{"formula": "rhombohedral ordered Cd0.25Zn0.75S0.75Se0.25", "sg": "R3m", "xc": "DFT-PBEsol", "remark": "doubtful", "εs": 9.7}
{"formula": "TaNbCo6Al4", "sg": "I4/mmm", "case": "-2.25% biaxial strain in the (001) plane, other dimensions held", "xc": "DFT (r2SCAN)", "N(E) within ~0.4 eV of EF [states/eV per atom]": 0.444, "E(ε) − E(0) [meV atom⁻¹]": 19.97, "average in-plane normal stress (+ tensile, − compressive) [GPa]": -12.28}
{"formula": "BaTeSeS", "sg": "Pmm2", "xc": "TPSS", "remark": "doubtful: it includes the strain energy of another functional's geometry", "ΔH_mix relative to BaTeSe2 (P4mm) and BaTeS2 (P4mm) [meV atom⁻¹]": 13.35}
{"formula": "tetragonal TiNbMoAl", "sg": "P4mm", "xc": "SevenNet-0 (machine-learned potential)", "remark": "without LO-TO splitting", "highest phonon wavenumber at q = 0 (without LO–TO splitting) [cm^-1]": 253}
{"formula": "Be2SSe", "sg": "P-4m2", "case": "+0.8% uniaxial strain along [110]", "xc": "CHGNet 0.3.0 (machine-learned potential)", "E(ε) − E(0) [meV atom⁻¹]": 0.162, "stress along the uniaxial loading direction (positive for tension) [GPa]": 0.361}
{"formula": "B3 zinc oxide", "case": "-1.2% uniaxial strain along [001]", "xc": "PET-OMAD-S (machine-learned potential)", "E(ε) − E(0) [meV atom⁻¹]": 0.300, "stress along the uniaxial loading direction (positive for tension) [GPa]": -0.659}
{"formula": "cubic NaMgRhH6", "sg": "F-43m", "xc": "TPSSh", "calculated VBM–CBM gap [eV]": 3.92}
{"formula": "B5Bi2As2Sb", "sg": "R3m", "case": "+1% biaxial strain in the (0001) plane", "xc": "AM05", "calculated VBM–CBM gap [eV]": 0.28}
{"formula": "hexagonal Mn2Ge", "sg": "P63/mmc", "case": "+4.5% shear strain between [0001] and [11-20]", "xc": "HISS", "calculated VBM–CBM gap [eV]": 0.00}
{"formula": "MgBi2O6", "sg": "P-31m", "xc": "hybrid DFT (HSE06)", "remark": "without LO-TO splitting", "highest phonon wavenumber at q = 0 (without LO–TO splitting) [cm^-1]": 596}
{"formula": "tetragonal LaYCuZn", "sg": "P4mm", "xc": "DFT (r2SCAN)", "enthalpy of formation [eV atom⁻¹]": -0.26}
{"formula": "YPd", "sg": "Cmcm", "xc": "DFT (r2SCAN)", "min. optical phonon freq. at Γ (imag. as negative) [cm^-1]": 91.79}